Simulation summary

Q: What does HSE06 give for AgBiSeS in P2/m (remark: doubtful: it includes the strain energy of another functional's geometry)?
A: The enthalpy of mixing ΔH<sub>mix</sub> from the R-3m end members AgBiSe<sub>2</sub> and AgBiS<sub>2</sub> is 6.971 meV per atom.